Within scalar-relativistic r2SCAN, an isolated pair of neutral Ar and Xe atoms (lowest electronic state found, the interaction energy over the bare nuclei's repulsion) (remark: this method missed its lab check on noble gases' repulsion below 80 eV) is found to have a screening function χ at an internuclear separation of 1.2 Å of 0.00815, a screening function χ at an internuclear separation of 1.3 Å of 0.00630, a screening function χ at an internuclear separation of 1.4 Å of 0.00490, a screening function χ at an internuclear separation of 1.5 Å of 0.00388, a screening function χ at an internuclear separation of 1.6 Å of 0.00312 and a screening function χ at an internuclear separation of 1.8 Å of 0.00201.
Within scalar-relativistic r2SCAN, a pair of neutral Si and Pt atoms in vacuum (pair potential normalized to the Coulomb repulsion of the bare nuclei, lowest electronic state obtained) (remark: not checked against measurements; lacks spin-orbit coupling, which matters here) is found to have a screening function χ at an internuclear separation of 0.9 Å of 0.0111, a screening function χ at an internuclear separation of 1 Å of 0.00761, a screening function χ at an internuclear separation of 1.1 Å of 0.00511, a screening function χ at an internuclear separation of 1.2 Å of 0.00335, a screening function χ at an internuclear separation of 1.3 Å of 0.00208 and a screening function χ at an internuclear separation of 1.4 Å of 0.00117.
Within scalar-relativistic r2SCAN, a pair of neutral O and Os atoms in vacuum (pair potential normalized to the Coulomb repulsion of the bare nuclei, lowest electronic state obtained) (remark: not checked against measurements) is found to have a screening function χ at an internuclear separation of 0.5 Å of 0.0512, a screening function χ at an internuclear separation of 0.6 Å of 0.0332 and a screening function χ at an internuclear separation of 0.7 Å of 0.0212.
a pair of neutral Zn and Pd atoms in vacuum (pair potential normalized to the Coulomb repulsion of the bare nuclei, lowest electronic state obtained) was studied in scalar-relativistic r2SCAN (remark: not checked against measurements), where its screening function χ at an internuclear separation of 0.3 Å equals 0.131, its screening function χ at an internuclear separation of 0.35 Å equals 0.102, its screening function χ at an internuclear separation of 0.4 Å equals 0.0812, its screening function χ at an internuclear separation of 0.45 Å equals 0.0658, its screening function χ at an internuclear separation of 0.5 Å equals 0.0529 and its screening function χ at an internuclear separation of 0.6 Å equals 0.0331.
a pair of neutral V and Sr atoms in vacuum (pair potential normalized to the Coulomb repulsion of the bare nuclei, lowest electronic state obtained) was studied in scalar-relativistic r2SCAN (remark: not checked against measurements; r2SCAN's free V atom has a configuration that isn't the lowest in CCSD(T)), where its screening function χ at an internuclear separation of 1.5 Å equals 0.00174, its screening function χ at an internuclear separation of 1.6 Å equals 0.00119, its screening function χ at an internuclear separation of 1.8 Å equals 0.000525, its screening function χ at an internuclear separation of 2 Å equals 0.000196, its screening function χ at an internuclear separation of 2.2 Å equals 1.99e-05 and its screening function χ at an internuclear separation of 2.4 Å equals -7.77e-05.
a pair of neutral Ne and Sn atoms in vacuum (pair potential normalized to the Coulomb repulsion of the bare nuclei, lowest electronic state obtained) was studied in scalar-relativistic r2SCAN (remark: not checked against measurements), where its screening function χ at an internuclear separation of 0.5 Å equals 0.0686, its screening function χ at an internuclear separation of 0.6 Å equals 0.0465, its screening function χ at an internuclear separation of 0.7 Å equals 0.0328, its screening function χ at an internuclear separation of 0.8 Å equals 0.0239, its screening function χ at an internuclear separation of 0.9 Å equals 0.0176 and its screening function χ at an internuclear separation of 1 Å equals 0.0123.
Within scalar-relativistic r2SCAN, a pair of neutral Ca and Sr atoms in vacuum (pair potential normalized to the Coulomb repulsion of the bare nuclei, lowest electronic state obtained) (remark: not checked against measurements) is found to have a screening function χ at an internuclear separation of 3.25 Å of 7.12e-05, a screening function χ at an internuclear separation of 3.5 Å of 4.36e-05, a screening function χ at an internuclear separation of 3.75 Å of -2.59e-05 and a screening function χ at an internuclear separation of 4 Å of -6.97e-05.
Within scalar-relativistic r2SCAN, a pair of neutral Se and Re atoms in vacuum (pair potential normalized to the Coulomb repulsion of the bare nuclei, lowest electronic state obtained) (remark: not checked against measurements) is found to have a screening function χ at an internuclear separation of 0.8 Å of 0.0113 and a screening function χ at an internuclear separation of 0.9 Å of 0.00778.